Simulation summary

1. TbAs(100) on Dy₂O₃(110): r²SCAN+rVV10 with HSE06 band edges (remark: this method failed a lab check: a barrier's change between two metals on one substrate; 4f levels left out) electron barrier 1.72 eV, hole barrier 3.77 eV
2. Sb in place of Ge at the interface of NiGe(212) on Ge(001), 1.55×10¹⁴ per cm²: HSE06 hybrid DFT (remark: an idealized interface; the same calculation in r2SCAN failed its lab check) electron barrier 0.48 eV, hole barrier 0.26 eV
3. ML SnSe₂ contacted by Td-MoTe₂: r²SCAN+rVV10 with HSE06 band edges (remark: this method failed a lab check: a barrier's change between two contacts, against spectra) electron barrier 0.193 eV, hole barrier 1.242 eV
4. WRh3 on 3C-SiC(110): r²SCAN with HSE06 band edges (remark: this method failed its lab check) electron barrier 0.68 eV, hole barrier 1.54 eV
5. P6/mmm VB2(10-12) on P63/mmc AgAlO2(10-10): r²SCAN+rVV10 with HSE06 band edges (remark: this method failed a lab check: a barrier's change between two metals on one substrate) electron barrier 0.79 eV, hole barrier 2.09 eV
6. Si(111)–ScGe interface: r²SCAN with HSE06 band edges electron barrier 0.25 eV, hole barrier 0.87 eV
7. ML WSe₂ contacted by Pd(100): r²SCAN+rVV10 with HSE06 band edges (remark: this method failed a lab check: a barrier's change between two contacts, against spectra) electron barrier 1.089 eV, hole barrier 0.66 eV
8. ML WSi₂N₄ contacted by VTe₂: r²SCAN+rVV10 with HSE06 band edges (remark: this method failed a lab check: a barrier's change between two contacts, against spectra) electron barrier 1.696 eV, hole barrier 0.998 eV
9. AlGaN₂(0001)–VSb₂ interface: r²SCAN with HSE06 band edges (remark: this method failed its lab check) electron barrier 1.07 eV, hole barrier 3.11 eV
10. hexagonal NbN(101̄0) on InGaAs₂(001) [zincblende (100)]: r²SCAN+rVV10 with HSE06 band edges (remark: this method failed a lab check: a barrier's change between two metals on one substrate) electron barrier 0.72 eV, hole barrier -0.16 eV
11. AlN(0001̄)–CoSi interface: r²SCAN with HSE06 band edges (remark: this method failed its lab check) electron barrier 0.97 eV, hole barrier 4.64 eV
12. Si(110)–PtSi interface, with Bi segregated at the interface: r²SCAN with HSE06 band edges (remark: this method failed its lab check) electron barrier 0.59 eV, hole barrier 0.53 eV
13. ML PdS₂ contacted by Tl(0001): r²SCAN+rVV10 with HSE06 band edges (remark: this method failed a lab check: a barrier's change between two contacts, against spectra) electron barrier 0.442 eV, hole barrier 1.795 eV
14. Cu(001)–Al₂O₃(112̄0) (corundum type) interface: r²SCAN+rVV10 with HSE06 band edges electron barrier 3.27 eV; vs measured: Cu on Al2O3 (amorphous): Schottky barrier for electrons = 3.6 eV (ALD film on (100) Si, not crystallized, internal photoemission)
15. Nb₄O₅(100) on AlInP₂(100) [zincblende (110)]: r²SCAN+rVV10 with HSE06 band edges (remark: this method failed a lab check: a barrier's change between two metals on one substrate) electron barrier 1.16 eV, hole barrier 1.02 eV
16. Ge(100)–Sc₃In interface: r²SCAN with HSE06 band edges (remark: this method failed its lab check) electron barrier 0.30 eV, hole barrier 0.36 eV